According to r2SCAN+U, Cs4NiO2Br3 (C2/m) has a volume of 39.8 Å3/atom.

At the r2SCAN meta-GGA level, CeReB2 (Pnma) shows a volume of 13.0 Å3/atom.